With TASK on r2SCAN geometries, we obtain for InGaZnO4 (space group R3m) doped with 3.1×10²¹ cm⁻³ Ta on 25% of the Ga sites (Ga and Zn ordered into separate layers, periodic impurities in the neutral charge state, lattice vectors from r2SCAN before doping, SOC off) (remark: not checked against measurements; one dopant per cell can't show mixed charge states) a free electrons per dopant of 1.